Simulation summary

crystal & case & method & A(¹³C) principal value (smallest in magnitude) [MHz] & ¹³C hyperfine principal value A$_2$ (intermediate in magnitude) [MHz] & A(¹³C) principal value (largest in magnitude) [MHz] & core-polarization correction to the ¹³C Fermi-contact hyperfine coupling [MHz] \\
\hline
diamond (C) & C-S pair ($\mathrm{C_{i}}$–$\mathrm{S_{C}}$), charge +1, spin 1/2, about C1 symmetry, nucleus: C with 4 C at 1.51 to 1.56 Å, 2.26 Å from the atom with the most spin & HSE06 hybrid DFT & 34.6 & 35.3 & 46.0 & -2.69 \\